First-principles data

| compound | system | theory | remark | ε(+2/+1) − E_VBM, a-In₃GaZn₂O₈ [eV] |
|---|---|---|---|---|
| near-interface Al_In in an a-Al₂O₃/a-In₃GaZn₂O₈ stack | 2.3 Å into the amorphous In3GaZn2O8 from interface 1, at a site bonded to 5 O | HISS | one site in one model; a metastable level in HSE06; involves a charge at which the stack's own anions bond to each other; the same calculation in HSE06 missed its lab check | 1.73 |